{"compound": "diamond cubic Si", "space_group": "Fd-3m", "system": "Pt on Si's site next to Zn on Si's site, charge 0, atom: Si with 1 Pt at 2.35 Å and 3 Si at 2.37 to 2.38 Å, 2.3 Å from the defect", "method": "r²SCAN ΔSCF", "remark": "such values missed their lab check; one k-point can split like atoms by about 0.3 eV; the frozen core may make Si's shifts 10 to 20% too large", "initial-state part of the Si 2p shift (relative to the perfect crystal) [eV]": 0.35}
{"compound": "SiO2/4H-SiC structure (polar faces) after nitridation", "system": "Si atom (bonded to 1 H at 1.46 Å, 2 O at 1.62 to 1.65 Å and 1 N at 1.72 Å; bonded to the added H; 1.8 Å into the amorphous SiO2 from the interface at the Si face (0001) of 4H-SiC) at an O vacancy with added H (charge 0; spin moment 1 μB; 1.6 Å into the amorphous SiO2 from the interface at the Si face (0001) of 4H-SiC) in a stack", "method": "PBEsol ΔSCF on HSE06 geometries", "remark": "atoms' shifts narrowly missed their lab check; one small model of the interface; a lower structure may be missing; the frozen core made Si's shifts 12% too large in test molecules", "initial-state part of the Si 2p shift (relative to the same atom without the defect) [eV]": -0.49, "final-state (screening) part of the Si 2p shift (relative to the same atom without the defect) [eV]": -0.07}